Relaxed structures from a DFT study of Mo at the coincidence interface of Ru(0001) with TiN(001)

They can include metastable forms and reference structures, such as a clean host or a free molecule. Learned potentials proposed many of the starting structures, and made any amorphous part.

A periodic cell (MoN44Ru95Ti44), relaxed in r2SCAN with the first 38 atoms held:
184
Lattice="-2.7043 9.368 0 -10.8172 0 0 -0.429 -0.5017 21.4518" pbc="T T T"
Ti -2.168 0.465 18.149
N -4.201 0.799 18.135
Ti -6.295 1.341 18.107
N -8.354 1.766 18.148
Ti -3.885 2.95 18.144
N -5.932 3.42 18.097
Ti -7.97 3.885 18.119
Ti -5.561 5.494 18.135
N -7.658 6.037 18.132
Ti -9.691 6.379 18.146
N -5.207 7.596 18.126
Ti -7.274 8.098 18.121
N -9.36 8.602 18.129
N -10.891 -0.011 18.208
Ti -10.409 2.086 18.245
N -1.807 2.53 18.185
N -10.05 4.297 18.181
Ti -12.274 4.745 18.24
N -3.506 5.061 18.154
N -11.797 6.827 18.204
Ti -3.165 7.312 18.187
Ti -11.395 8.887 18.195
Ru -6.598 -0.209 20.249
Ru -7.976 2.171 20.239
Ru -5.228 7.061 20.241
Ru -3.906 0.036 20.282
Ru -2.406 2.287 20.295
Ru -9.383 4.516 20.277
Ru -3.836 4.66 20.254
Ru -7.951 6.779 20.281
Ru -1.024 -0.087 20.388
Ru -5.298 2.245 20.419
Ru -6.622 4.506 20.42
Ru -10.725 6.883 20.445
Ru -9.309 -0.116 20.604
Ru -13.286 6.917 20.571
Ru -10.657 2.24 20.667
Ru -11.979 4.565 20.661
Ru -4.798 1.172 0.983
Ru -2.084 1.172 1.025
Ru -6.16 3.495 1.036
Ru -3.443 3.524 1.035
Ru -7.502 5.831 1.011
Ru -4.799 5.888 1.011
Ru -8.838 8.172 0.997
Ru -6.152 8.227 0.955
Ru -7.469 1.166 1.065
Ru -8.826 3.529 1.12
Ru -10.181 5.873 1.148
Ru -2.124 5.859 1.146
Ru -3.463 8.202 1.057
Ru -10.219 1.182 1.201
Ru -11.591 3.511 1.197
Ru -11.556 8.213 1.183
Ru -8.853 0.402 3.249
Ru -6.136 0.386 3.16
Ru -3.444 0.393 3.157
Ru -0.77 0.387 3.222
Ru -7.496 2.726 3.183
Ru -4.791 2.733 3.176
Ru -2.121 2.715 3.209
Ru -8.847 5.08 3.196
Ru -6.14 5.081 3.171
Ru -3.466 5.07 3.179
Ru -12.929 7.419 3.242
Ru -10.201 7.426 3.214
Ru -7.486 7.42 3.153
Ru -4.811 7.423 3.179
Ru -10.207 2.748 3.261
Ru -11.564 5.088 3.257
Ru -7.511 1.167 5.327
Ru -4.781 1.176 5.291
Ru -8.865 3.519 5.348
Ru -6.149 3.509 5.286
Ru -7.502 5.854 5.285
Ru -4.773 5.873 5.341
Ru -8.855 8.194 5.29
Ru -6.137 8.217 5.324
Ru -10.227 1.177 5.38
Ru -2.084 1.164 5.383
Ru -11.577 3.515 5.369
Ru -3.427 3.528 5.359
Ru -10.216 5.869 5.361
Ru -2.11 5.868 5.369
Ru -11.579 8.212 5.378
Ru -3.444 8.211 5.375
Ru -6.152 0.383 7.357
Ru -7.532 2.721 7.392
Ru -4.778 2.741 7.406
Ru -8.884 5.066 7.423
Ru -6.133 5.076 7.355
Ru -7.506 7.407 7.354
Ru -8.88 0.427 7.543
Ru -3.441 0.407 7.499
Ru -2.098 2.702 7.541
Ru -10.206 2.769 7.534
Ru -11.556 5.105 7.507
Ru -3.439 5.066 7.518
Ru -10.243 7.432 7.473
Mo -4.807 7.43 7.547
Ru -0.742 0.388 7.596
Ru -12.898 7.417 7.558
Ru -6.17 3.522 9.344
Ru -7.484 5.846 9.337
Ru -4.871 1.179 9.443
Ru -8.848 8.216 9.389
Ru -7.428 1.211 9.536
Ru -11.514 3.593 9.576
Ru -2.029 5.856 9.58
Ru -6.325 8.188 9.63
Ru -10.196 1.313 9.72
Ru -8.764 3.582 9.729
Ru -4.912 5.786 9.713
Ru -3.402 8.083 9.713
Ru -2.099 1.019 9.766
Ru -3.488 3.433 9.75
Ru -10.173 5.926 9.766
Ru -11.536 8.309 9.754
Ti -4.144 0.805 11.832
N -6.319 1.287 11.803
Ti -5.848 3.38 11.772
N -8.077 3.812 11.819
N -5.504 5.584 11.832
Ti -7.71 6.046 11.76
N -7.233 8.123 11.82
Ti -9.433 8.598 11.809
Ti -10.848 0.01 11.897
N -2.101 0.513 11.88
Ti -8.432 1.73 11.851
N -10.469 2.071 11.873
Ti -1.75 2.613 11.864
N -3.802 3.05 11.854
Ti -10.159 4.227 11.882
N -12.197 4.689 11.92
Ti -3.421 5.156 11.873
N -9.771 6.346 11.855
Ti -11.836 6.768 11.896
N -3.109 7.309 11.879
Ti -5.135 7.643 11.856
N -11.47 8.876 11.875
N -4.209 0.867 13.919
Ti -6.301 1.306 13.927
N -8.386 1.71 13.944
Ti -3.83 2.996 13.946
N -5.934 3.421 13.892
Ti -8.014 3.867 13.906
Ti -5.564 5.525 13.916
N -7.648 5.97 13.899
Ti -9.737 6.387 13.949
N -5.188 7.679 13.944
Ti -7.28 8.087 13.929
N -9.367 8.524 13.921
N -10.841 0.011 13.974
Ti -2.116 0.466 13.964
Ti -10.479 2.108 13.985
N -1.744 2.569 13.973
N -10.107 4.259 13.972
Ti -12.196 4.696 14
N -3.465 5.129 13.963
N -11.828 6.817 13.973
Ti -3.1 7.28 13.992
Ti -11.46 8.914 13.971
Ti -4.206 0.827 16.02
N -6.297 1.294 16.033
N -3.841 2.982 16.049
Ti -5.928 3.414 16.009
N -8.017 3.852 16.031
N -5.564 5.541 16.035
Ti -7.646 6.004 16.02
Ti -5.191 7.644 16.047
N -7.283 8.1 16.036
Ti -9.368 8.564 16.035
Ti -10.843 0.023 16.08
N -2.118 0.432 16.065
Ti -8.389 1.725 16.054
N -10.478 2.141 16.107
Ti -1.744 2.588 16.097
Ti -10.112 4.244 16.094
N -12.191 4.69 16.116
Ti -3.476 5.115 16.065
N -9.738 6.401 16.058
Ti -11.823 6.806 16.08
N -3.097 7.245 16.094
N -11.462 8.956 16.086

A periodic cell (MoN44Ru95Ti44), relaxed in r2SCAN with the first 38 atoms held:
184
Lattice="-2.7043 9.368 0 -10.8172 0 0 -0.429 -0.5017 21.4518" pbc="T T T"
Ti -2.168 0.465 18.149
N -4.201 0.799 18.135
Ti -6.295 1.341 18.107
N -8.354 1.766 18.148
Ti -3.885 2.95 18.144
N -5.932 3.42 18.097
Ti -7.97 3.885 18.119
Ti -5.561 5.494 18.135
N -7.658 6.037 18.132
Ti -9.691 6.379 18.146
N -5.207 7.596 18.126
Ti -7.274 8.098 18.121
N -9.36 8.602 18.129
N -10.891 -0.011 18.208
Ti -10.409 2.086 18.245
N -1.807 2.53 18.185
N -10.05 4.297 18.181
Ti -12.274 4.745 18.24
N -3.506 5.061 18.154
N -11.797 6.827 18.204
Ti -3.165 7.312 18.187
Ti -11.395 8.887 18.195
Ru -6.598 -0.209 20.249
Ru -7.976 2.171 20.239
Ru -5.228 7.061 20.241
Ru -3.906 0.036 20.282
Ru -2.406 2.287 20.295
Ru -9.383 4.516 20.277
Ru -3.836 4.66 20.254
Ru -7.951 6.779 20.281
Ru -1.024 -0.087 20.388
Ru -5.298 2.245 20.419
Ru -6.622 4.506 20.42
Ru -10.725 6.883 20.445
Ru -9.309 -0.116 20.604
Ru -13.286 6.917 20.571
Ru -10.657 2.24 20.667
Ru -11.979 4.565 20.661
Ru -4.794 1.173 0.983
Ru -2.08 1.173 1.022
Ru -6.156 3.498 1.038
Ru -3.44 3.528 1.034
Ru -7.499 5.831 1.011
Ru -4.794 5.886 1.008
Ru -8.833 8.172 0.998
Ru -6.149 8.228 0.954
Ru -7.465 1.166 1.064
Ru -8.821 3.53 1.118
Ru -10.176 5.874 1.147
Ru -2.119 5.858 1.146
Ru -3.456 8.204 1.058
Ru -10.217 1.18 1.202
Ru -11.587 3.511 1.196
Ru -11.552 8.213 1.183
Ru -8.844 0.399 3.245
Ru -6.13 0.386 3.162
Ru -3.439 0.387 3.158
Ru -0.758 0.384 3.237
Ru -7.488 2.727 3.18
Ru -4.783 2.731 3.176
Ru -2.111 2.718 3.201
Ru -8.84 5.082 3.196
Ru -6.129 5.08 3.178
Ru -3.462 5.071 3.186
Ru -12.918 7.426 3.245
Ru -10.193 7.427 3.216
Ru -7.48 7.424 3.16
Ru -4.807 7.424 3.163
Ru -10.202 2.749 3.254
Ru -11.556 5.088 3.257
Ru -7.502 1.172 5.329
Ru -4.771 1.174 5.289
Ru -8.853 3.522 5.347
Ru -6.139 3.507 5.288
Ru -7.495 5.855 5.282
Ru -4.766 5.883 5.336
Ru -8.849 8.195 5.295
Ru -6.114 8.216 5.316
Ru -10.207 1.179 5.386
Ru -2.078 1.181 5.382
Ru -11.566 3.508 5.368
Ru -3.416 3.532 5.358
Ru -10.205 5.872 5.363
Ru -2.094 5.868 5.367
Ru -11.569 8.214 5.386
Ru -3.439 8.2 5.385
Ru -7.477 7.416 7.346
Ru -6.14 0.39 7.361
Ru -7.519 2.729 7.397
Ru -4.76 2.736 7.397
Ru -8.868 5.074 7.425
Ru -6.111 5.082 7.35
Ru -8.844 0.417 7.548
Ru -3.437 0.389 7.485
Ru -2.084 2.727 7.539
Ru -10.194 2.782 7.531
Ru -11.535 5.09 7.507
Ru -3.444 5.078 7.511
Ru -10.232 7.434 7.485
Ru -4.809 7.414 7.534
Mo -0.728 0.375 7.6
Ru -12.889 7.418 7.562
Ru -6.146 3.527 9.339
Ru -7.471 5.858 9.334
Ru -4.839 1.181 9.429
Ru -8.816 8.215 9.397
Ru -7.401 1.221 9.558
Ru -11.501 3.573 9.572
Ru -2.013 5.837 9.579
Ru -6.275 8.186 9.608
Ru -10.158 1.314 9.712
Ru -3.473 3.444 9.749
Ru -8.74 3.588 9.735
Ru -4.905 5.807 9.718
Ru -3.402 8.038 9.726
Ru -2.1 1.057 9.76
Ru -10.153 5.924 9.763
Ru -11.531 8.309 9.751
Ti -4.145 0.801 11.821
N -6.332 1.283 11.804
Ti -5.85 3.376 11.766
N -8.081 3.812 11.823
N -5.508 5.579 11.825
Ti -7.724 6.026 11.755
N -7.238 8.123 11.801
Ti -9.44 8.592 11.805
Ti -10.861 0.014 11.881
N -2.103 0.516 11.882
Ti -8.439 1.73 11.856
N -10.476 2.073 11.882
Ti -1.75 2.625 11.882
N -3.805 3.048 11.852
Ti -10.165 4.223 11.885
N -12.202 4.695 11.926
Ti -3.426 5.16 11.865
N -9.778 6.343 11.855
Ti -11.841 6.767 11.9
N -3.115 7.314 11.885
Ti -5.147 7.642 11.866
N -11.474 8.875 11.874
N -4.213 0.866 13.915
Ti -6.305 1.305 13.924
N -8.39 1.709 13.946
Ti -3.836 2.994 13.944
N -5.937 3.42 13.891
Ti -8.016 3.865 13.909
Ti -5.568 5.522 13.914
N -7.651 5.97 13.897
Ti -9.739 6.386 13.95
N -5.194 7.68 13.946
Ti -7.287 8.088 13.926
N -9.37 8.523 13.917
N -10.846 0.011 13.973
Ti -2.119 0.466 13.964
Ti -10.482 2.106 13.991
N -1.747 2.571 13.977
N -10.111 4.259 13.974
Ti -12.201 4.701 14.003
N -3.47 5.129 13.963
N -11.831 6.818 13.975
Ti -3.105 7.287 13.991
Ti -11.464 8.915 13.97
Ti -4.21 0.827 16.02
N -6.298 1.294 16.032
N -3.844 2.982 16.048
Ti -5.929 3.414 16.009
N -8.019 3.852 16.032
N -5.566 5.54 16.034
Ti -7.649 6.004 16.019
Ti -5.193 7.645 16.044
N -7.285 8.1 16.034
Ti -9.37 8.564 16.034
Ti -10.844 0.023 16.083
N -2.12 0.432 16.066
Ti -8.389 1.725 16.055
N -10.48 2.141 16.11
Ti -1.747 2.588 16.095
Ti -10.113 4.244 16.095
N -12.193 4.69 16.118
Ti -3.478 5.116 16.066
N -9.739 6.401 16.058
Ti -11.825 6.807 16.08
N -3.099 7.245 16.094
N -11.464 8.956 16.087

A periodic cell (MoN44Ru95Ti44), relaxed in r2SCAN with the first 38 atoms held:
184
Lattice="-2.7043 9.368 0 -10.8172 0 0 -0.429 -0.5017 21.4518" pbc="T T T"
Ti -2.168 0.465 18.149
N -4.201 0.799 18.135
Ti -6.295 1.341 18.107
N -8.354 1.766 18.148
Ti -3.885 2.95 18.144
N -5.932 3.42 18.097
Ti -7.97 3.885 18.119
Ti -5.561 5.494 18.135
N -7.658 6.037 18.132
Ti -9.691 6.379 18.146
N -5.207 7.596 18.126
Ti -7.274 8.098 18.121
N -9.36 8.602 18.129
N -10.891 -0.011 18.208
Ti -10.409 2.086 18.245
N -1.807 2.53 18.185
N -10.05 4.297 18.181
Ti -12.274 4.745 18.24
N -3.506 5.061 18.154
N -11.797 6.827 18.204
Ti -3.165 7.312 18.187
Ti -11.395 8.887 18.195
Ru -6.598 -0.209 20.249
Ru -7.976 2.171 20.239
Ru -5.228 7.061 20.241
Ru -3.906 0.036 20.282
Ru -2.406 2.287 20.295
Ru -9.383 4.516 20.277
Ru -3.836 4.66 20.254
Ru -7.951 6.779 20.281
Ru -1.024 -0.087 20.388
Ru -5.298 2.245 20.419
Ru -6.622 4.506 20.42
Ru -10.725 6.883 20.445
Ru -9.309 -0.116 20.604
Ru -13.286 6.917 20.571
Ru -10.657 2.24 20.667
Ru -11.979 4.565 20.661
Ru -4.793 1.174 0.987
Ru -2.081 1.177 1.023
Ru -6.159 3.499 1.036
Ru -3.44 3.528 1.037
Ru -7.502 5.831 1.011
Ru -4.797 5.891 1.008
Ru -8.835 8.173 0.998
Ru -6.151 8.227 0.953
Ru -7.468 1.167 1.066
Ru -8.824 3.531 1.119
Ru -10.177 5.876 1.147
Ru -2.12 5.859 1.148
Ru -3.46 8.203 1.057
Ru -10.218 1.182 1.202
Ru -11.591 3.512 1.199
Ru -11.556 8.215 1.186
Ru -6.131 0.39 3.163
Ru -3.445 0.394 3.161
Ru -0.758 0.387 3.225
Ru -7.493 2.73 3.183
Ru -4.789 2.73 3.17
Ru -2.117 2.72 3.219
Ru -11.564 5.095 3.249
Ru -8.843 5.082 3.195
Ru -6.132 5.085 3.176
Ru -3.463 5.074 3.183
Ru -10.198 7.432 3.216
Ru -7.484 7.424 3.161
Ru -4.808 7.427 3.167
Ru -8.849 0.405 3.253
Ru -10.202 2.743 3.255
Ru -12.927 7.426 3.254
Ru -7.504 1.175 5.33
Ru -4.771 1.18 5.296
Ru -8.862 3.523 5.349
Ru -6.142 3.514 5.286
Ru -7.501 5.854 5.284
Ru -4.769 5.888 5.34
Ru -8.853 8.2 5.294
Ru -6.127 8.22 5.317
Ru -10.225 1.183 5.392
Ru -2.078 1.175 5.384
Ru -11.564 3.525 5.371
Ru -3.426 3.538 5.364
Ru -10.212 5.877 5.36
Ru -2.099 5.862 5.372
Ru -11.572 8.216 5.385
Ru -3.446 8.212 5.381
Ru -7.49 7.418 7.346
Ru -6.144 0.39 7.361
Ru -7.524 2.733 7.395
Ru -4.782 2.737 7.408
Ru -8.881 5.077 7.425
Ru -6.114 5.089 7.35
Ru -8.873 0.433 7.549
Ru -3.439 0.39 7.502
Ru -10.187 2.765 7.539
Ru -11.546 5.12 7.512
Ru -3.444 5.091 7.519
Ru -10.234 7.438 7.477
Ru -4.81 7.434 7.528
Ru -0.719 0.371 7.597
Mo -2.088 2.717 7.558
Ru -12.907 7.421 7.564
Ru -6.168 3.541 9.343
Ru -7.478 5.859 9.333
Ru -4.85 1.183 9.439
Ru -8.833 8.219 9.392
Ru -7.415 1.221 9.543
Ru -11.524 3.588 9.595
Ru -2.015 5.851 9.589
Ru -6.304 8.185 9.631
Ru -10.187 1.329 9.726
Ru -3.508 3.454 9.748
Ru -8.748 3.593 9.729
Ru -4.914 5.817 9.708
Ru -3.41 8.062 9.718
Ru -2.089 1.016 9.765
Ru -10.153 5.939 9.767
Ru -11.536 8.31 9.752
Ti -4.144 0.797 11.829
N -6.322 1.282 11.805
Ti -5.845 3.363 11.771
N -8.075 3.808 11.822
N -5.501 5.577 11.823
Ti -7.712 6.026 11.757
N -7.231 8.119 11.804
Ti -9.434 8.591 11.802
Ti -10.854 0.005 11.886
N -2.104 0.512 11.887
Ti -8.434 1.729 11.852
N -10.468 2.069 11.87
Ti -1.756 2.611 11.865
N -3.799 3.044 11.859
Ti -10.155 4.223 11.888
N -12.192 4.68 11.901
Ti -3.424 5.162 11.869
N -9.771 6.343 11.857
Ti -11.83 6.766 11.897
N -3.108 7.308 11.873
Ti -5.139 7.642 11.86
N -11.47 8.873 11.873
N -4.21 0.863 13.919
Ti -6.303 1.301 13.928
N -8.387 1.707 13.944
Ti -3.831 2.993 13.946
N -5.933 3.418 13.893
Ti -8.013 3.864 13.908
Ti -5.563 5.52 13.913
N -7.646 5.967 13.897
Ti -9.736 6.385 13.948
N -5.189 7.676 13.944
Ti -7.283 8.084 13.927
N -9.366 8.521 13.918
N -10.842 0.008 13.973
Ti -2.117 0.465 13.966
Ti -10.479 2.103 13.985
N -1.744 2.568 13.972
N -10.107 4.256 13.97
Ti -12.198 4.694 13.997
N -3.465 5.127 13.96
N -11.828 6.814 13.972
Ti -3.1 7.282 13.988
Ti -11.46 8.912 13.969
Ti -4.207 0.826 16.02
N -6.297 1.293 16.033
N -3.842 2.98 16.049
Ti -5.928 3.413 16.009
N -8.017 3.851 16.032
N -5.564 5.539 16.034
Ti -7.647 6.002 16.018
Ti -5.191 7.643 16.045
N -7.283 8.099 16.034
Ti -9.369 8.563 16.034
Ti -10.843 0.022 16.081
N -2.118 0.431 16.066
Ti -8.389 1.724 16.053
N -10.478 2.14 16.107
Ti -1.743 2.588 16.097
Ti -10.112 4.244 16.091
N -12.191 4.688 16.114
Ti -3.475 5.114 16.063
N -9.738 6.4 16.058
Ti -11.824 6.804 16.078
N -3.097 7.243 16.092
N -11.463 8.955 16.085

A periodic cell (MoN44Ru95Ti44), relaxed in r2SCAN with the first 38 atoms held:
184
Lattice="-2.7043 9.368 0 -10.8172 0 0 -0.429 -0.5017 21.4518" pbc="T T T"
Ti -2.168 0.465 18.149
N -4.201 0.799 18.135
Ti -6.295 1.341 18.107
N -8.354 1.766 18.148
Ti -3.885 2.95 18.144
N -5.932 3.42 18.097
Ti -7.97 3.885 18.119
Ti -5.561 5.494 18.135
N -7.658 6.037 18.132
Ti -9.691 6.379 18.146
N -5.207 7.596 18.126
Ti -7.274 8.098 18.121
N -9.36 8.602 18.129
N -10.891 -0.011 18.208
Ti -10.409 2.086 18.245
N -1.807 2.53 18.185
N -10.05 4.297 18.181
Ti -12.274 4.745 18.24
N -3.506 5.061 18.154
N -11.797 6.827 18.204
Ti -3.165 7.312 18.187
Ti -11.395 8.887 18.195
Ru -6.598 -0.209 20.249
Ru -7.976 2.171 20.239
Ru -5.228 7.061 20.241
Ru -3.906 0.036 20.282
Ru -2.406 2.287 20.295
Ru -9.383 4.516 20.277
Ru -3.836 4.66 20.254
Ru -7.951 6.779 20.281
Ru -1.024 -0.087 20.388
Ru -5.298 2.245 20.419
Ru -6.622 4.506 20.42
Ru -10.725 6.883 20.445
Ru -9.309 -0.116 20.604
Ru -13.286 6.917 20.571
Ru -10.657 2.24 20.667
Ru -11.979 4.565 20.661
Ru -4.795 1.171 0.984
Ru -2.083 1.172 1.021
Ru -6.158 3.497 1.039
Ru -3.442 3.528 1.038
Ru -7.503 5.831 1.009
Ru -4.796 5.888 1.01
Ru -8.836 8.171 0.998
Ru -6.154 8.229 0.952
Ru -7.468 1.166 1.066
Ru -8.826 3.529 1.121
Ru -10.178 5.874 1.147
Ru -2.123 5.858 1.149
Ru -3.46 8.201 1.06
Ru -10.219 1.181 1.203
Ru -11.592 3.51 1.196
Ru -11.555 8.215 1.184
Ru -6.134 0.385 3.163
Ru -3.443 0.392 3.166
Ru -0.763 0.382 3.232
Ru -7.493 2.728 3.183
Ru -4.793 2.731 3.171
Ru -2.117 2.718 3.203
Ru -11.561 5.083 3.249
Ru -8.845 5.079 3.195
Ru -6.134 5.078 3.171
Ru -3.466 5.07 3.2
Ru -12.933 7.429 3.244
Ru -10.2 7.427 3.213
Ru -7.485 7.423 3.158
Ru -4.809 7.426 3.162
Ru -8.852 0.405 3.253
Ru -10.205 2.745 3.263
Ru -7.507 1.172 5.328
Ru -4.781 1.174 5.293
Ru -8.86 3.518 5.349
Ru -6.14 3.511 5.293
Ru -7.5 5.854 5.281
Ru -4.777 5.886 5.346
Ru -8.857 8.19 5.293
Ru -6.126 8.217 5.316
Ru -10.224 1.174 5.388
Ru -2.083 1.175 5.38
Ru -11.579 3.519 5.372
Ru -3.421 3.522 5.366
Ru -10.215 5.87 5.359
Ru -2.093 5.871 5.369
Ru -11.576 8.212 5.379
Ru -3.446 8.198 5.386
Ru -7.487 7.416 7.345
Ru -6.156 0.379 7.359
Ru -7.523 2.724 7.394
Ru -4.782 2.728 7.411
Ru -8.882 5.07 7.421
Ru -6.132 5.078 7.359
Ru -8.872 0.426 7.547
Ru -3.438 0.4 7.499
Ru -2.079 2.704 7.545
Ru -10.209 2.771 7.534
Ru -11.533 5.091 7.51
Mo -3.447 5.076 7.534
Ru -10.244 7.432 7.476
Ru -4.808 7.439 7.535
Ru -0.738 0.361 7.597
Ru -12.911 7.44 7.569
Ru -6.163 3.529 9.346
Ru -7.498 5.862 9.333
Ru -4.868 1.171 9.442
Ru -8.835 8.208 9.39
Ru -7.426 1.214 9.542
Ru -11.515 3.588 9.584
Ru -2.027 5.835 9.6
Ru -6.306 8.185 9.624
Ru -10.183 1.315 9.715
Ru -3.488 3.408 9.749
Ru -8.761 3.58 9.722
Ru -4.941 5.818 9.71
Ru -3.409 8.043 9.736
Ru -2.091 1.032 9.758
Ru -10.155 5.93 9.768
Ru -11.533 8.31 9.758
Ti -4.141 0.803 11.827
N -6.32 1.286 11.803
Ti -5.846 3.377 11.776
N -8.075 3.814 11.82
N -5.505 5.576 11.835
Ti -7.71 6.024 11.766
N -7.232 8.123 11.804
Ti -9.431 8.597 11.803
Ti -10.858 0.014 11.881
N -2.102 0.517 11.88
Ti -8.433 1.734 11.853
N -10.468 2.073 11.871
Ti -1.745 2.616 11.874
N -3.803 3.053 11.86
Ti -10.158 4.229 11.881
N -12.202 4.699 11.9
Ti -3.431 5.159 11.855
N -9.772 6.346 11.857
Ti -11.831 6.774 11.902
N -3.111 7.314 11.87
Ti -5.145 7.648 11.866
N -11.47 8.879 11.876
N -4.21 0.867 13.917
Ti -6.301 1.305 13.926
N -8.387 1.711 13.945
Ti -3.83 2.998 13.947
N -5.934 3.42 13.894
Ti -8.015 3.865 13.911
Ti -5.562 5.522 13.921
N -7.648 5.97 13.9
Ti -9.737 6.388 13.948
N -5.19 7.681 13.945
Ti -7.283 8.087 13.926
N -9.366 8.524 13.918
N -10.842 0.011 13.972
Ti -2.116 0.468 13.965
Ti -10.478 2.108 13.985
N -1.744 2.572 13.973
N -10.109 4.26 13.97
Ti -12.2 4.698 13.996
N -3.466 5.13 13.957
N -11.829 6.819 13.971
Ti -3.102 7.285 13.986
Ti -11.461 8.917 13.967
Ti -4.207 0.827 16.021
N -6.297 1.294 16.033
N -3.842 2.982 16.049
Ti -5.927 3.414 16.009
N -8.018 3.852 16.032
N -5.563 5.54 16.037
Ti -7.647 6.004 16.018
Ti -5.191 7.644 16.044
N -7.283 8.101 16.034
Ti -9.369 8.565 16.035
Ti -10.843 0.024 16.081
N -2.118 0.432 16.065
Ti -8.389 1.726 16.053
N -10.478 2.142 16.107
Ti -1.745 2.59 16.094
Ti -10.113 4.245 16.092
N -12.192 4.691 16.114
Ti -3.475 5.116 16.066
N -9.739 6.402 16.058
Ti -11.824 6.807 16.077
N -3.097 7.245 16.091
N -11.463 8.957 16.085

A periodic cell (MoN44Ru95Ti44), relaxed in r2SCAN with the first 38 atoms held:
184
Lattice="-2.7043 9.368 0 -10.8172 0 0 -0.429 -0.5017 21.4518" pbc="T T T"
Ti -2.168 0.465 18.149
N -4.201 0.799 18.135
Ti -6.295 1.341 18.107
N -8.354 1.766 18.148
Ti -3.885 2.95 18.144
N -5.932 3.42 18.097
Ti -7.97 3.885 18.119
Ti -5.561 5.494 18.135
N -7.658 6.037 18.132
Ti -9.691 6.379 18.146
N -5.207 7.596 18.126
Ti -7.274 8.098 18.121
N -9.36 8.602 18.129
N -10.891 -0.011 18.208
Ti -10.409 2.086 18.245
N -1.807 2.53 18.185
N -10.05 4.297 18.181
Ti -12.274 4.745 18.24
N -3.506 5.061 18.154
N -11.797 6.827 18.204
Ti -3.165 7.312 18.187
Ti -11.395 8.887 18.195
Ru -6.598 -0.209 20.249
Ru -7.976 2.171 20.239
Ru -5.228 7.061 20.241
Ru -3.906 0.036 20.282
Ru -2.406 2.287 20.295
Ru -9.383 4.516 20.277
Ru -3.836 4.66 20.254
Ru -7.951 6.779 20.281
Ru -1.024 -0.087 20.388
Ru -5.298 2.245 20.419
Ru -6.622 4.506 20.42
Ru -10.725 6.883 20.445
Ru -9.309 -0.116 20.604
Ru -13.286 6.917 20.571
Ru -10.657 2.24 20.667
Ru -11.979 4.565 20.661
Ru -4.792 1.171 0.987
Ru -2.082 1.172 1.021
Ru -6.158 3.497 1.037
Ru -3.439 3.524 1.039
Ru -7.5 5.828 1.009
Ru -4.794 5.885 1.008
Ru -8.833 8.171 1
Ru -6.151 8.227 0.955
Ru -7.467 1.165 1.064
Ru -8.823 3.527 1.12
Ru -10.177 5.872 1.148
Ru -2.118 5.858 1.148
Ru -3.46 8.202 1.058
Ru -10.214 1.18 1.201
Ru -11.587 3.512 1.196
Ru -11.554 8.212 1.186
Ru -6.129 0.382 3.156
Ru -3.437 0.388 3.178
Ru -0.756 0.375 3.221
Ru -7.49 2.726 3.181
Ru -4.783 2.731 3.168
Ru -2.119 2.716 3.203
Ru -8.841 5.076 3.196
Ru -6.129 5.081 3.176
Ru -3.461 5.065 3.188
Ru -10.195 7.424 3.217
Ru -7.484 7.421 3.154
Ru -4.801 7.421 3.158
Ru -8.846 0.401 3.252
Ru -10.2 2.742 3.26
Ru -11.556 5.089 3.257
Ru -12.924 7.422 3.254
Ru -7.498 1.169 5.328
Ru -4.78 1.171 5.298
Ru -8.855 3.512 5.349
Ru -6.139 3.509 5.287
Ru -7.497 5.851 5.282
Ru -4.764 5.878 5.339
Ru -8.847 8.194 5.295
Ru -6.122 8.201 5.315
Ru -10.217 1.173 5.385
Ru -2.07 1.176 5.378
Ru -11.568 3.516 5.365
Ru -3.415 3.516 5.362
Ru -10.205 5.868 5.363
Ru -2.094 5.862 5.37
Ru -11.567 8.208 5.385
Ru -3.445 8.206 5.383
Ru -7.493 7.409 7.35
Ru -6.157 0.372 7.369
Ru -7.516 2.721 7.394
Ru -4.77 2.744 7.4
Ru -8.875 5.063 7.425
Ru -6.113 5.084 7.353
Mo -3.412 0.394 7.519
Ru -2.085 2.722 7.545
Ru -10.197 2.765 7.53
Ru -11.534 5.099 7.511
Ru -3.439 5.059 7.514
Ru -10.229 7.424 7.481
Ru -4.785 7.413 7.531
Ru -8.861 0.426 7.55
Ru -0.707 0.359 7.591
Ru -12.906 7.423 7.563
Ru -6.155 3.528 9.342
Ru -7.474 5.846 9.336
Ru -4.852 1.171 9.438
Ru -8.818 8.201 9.403
Ru -7.41 1.214 9.553
Ru -11.503 3.58 9.575
Ru -2.007 5.851 9.58
Ru -6.279 8.161 9.629
Ru -10.164 1.318 9.713
Ru -8.748 3.575 9.729
Ru -4.907 5.801 9.708
Ru -3.407 8.059 9.719
Ru -2.052 1.057 9.756
Ru -3.479 3.421 9.753
Ru -10.157 5.923 9.774
Ru -11.533 8.302 9.752
Ti -4.132 0.801 11.814
N -6.33 1.292 11.808
Ti -5.85 3.385 11.773
N -8.078 3.815 11.822
N -5.504 5.58 11.823
Ti -7.721 6.034 11.761
N -7.234 8.125 11.807
Ti -9.438 8.603 11.803
Ti -10.857 0.015 11.883
N -2.103 0.517 11.883
Ti -8.438 1.736 11.858
N -10.473 2.076 11.873
Ti -1.745 2.626 11.884
N -3.803 3.05 11.852
Ti -10.16 4.226 11.887
N -12.198 4.693 11.922
Ti -3.422 5.158 11.861
N -9.774 6.348 11.858
Ti -11.834 6.768 11.898
N -3.111 7.313 11.871
Ti -5.138 7.637 11.868
N -11.471 8.877 11.873
N -4.211 0.868 13.915
Ti -6.301 1.305 13.922
N -8.389 1.712 13.947
Ti -3.833 2.994 13.944
N -5.935 3.422 13.892
Ti -8.014 3.867 13.911
Ti -5.563 5.525 13.916
N -7.649 5.971 13.899
Ti -9.738 6.389 13.95
N -5.19 7.68 13.946
Ti -7.284 8.091 13.925
N -9.368 8.525 13.917
N -10.843 0.011 13.972
Ti -2.118 0.464 13.965
Ti -10.48 2.106 13.988
N -1.745 2.572 13.976
N -10.109 4.26 13.974
Ti -12.2 4.702 14.003
N -3.467 5.13 13.96
N -11.83 6.819 13.974
Ti -3.099 7.286 13.988
Ti -11.462 8.916 13.97
Ti -4.209 0.828 16.023
N -6.297 1.295 16.032
N -3.843 2.982 16.048
Ti -5.928 3.414 16.008
N -8.018 3.853 16.032
N -5.564 5.541 16.035
Ti -7.647 6.004 16.019
Ti -5.191 7.644 16.044
N -7.284 8.101 16.034
Ti -9.369 8.566 16.035
Ti -10.843 0.024 16.081
N -2.119 0.432 16.066
Ti -8.389 1.725 16.054
N -10.478 2.142 16.109
Ti -1.746 2.589 16.094
Ti -10.113 4.244 16.094
N -12.192 4.691 16.117
Ti -3.476 5.116 16.066
N -9.738 6.402 16.058
Ti -11.825 6.807 16.08
N -3.098 7.245 16.092
N -11.464 8.957 16.086
